DFT results

* Y2HfN3 (Fddd): DFT (r2SCAN) volume 13.4 Å³ per atom
* SrSiO2(OH)2 (No. 9): DFT (r2SCAN) volume 10.9 Å³ per atom
* Ba3Ge2Bi3(OH)3 (No. 12): r2SCAN+rVV10 exfoliation energy 19.2 meV/Å², depth of a free layer's highest filled level below the vacuum's 1.05 eV, net moment of a free layer 0 μB per nm², calculated excess of a free layer's least direct gap over its band gap 0.00 eV, calculated excess of a free layer's band gap over the crystal's -0.03 eV
* Fe5RhB2O12 (No. 11): r2SCAN+U energy of formation -1.84 eV per atom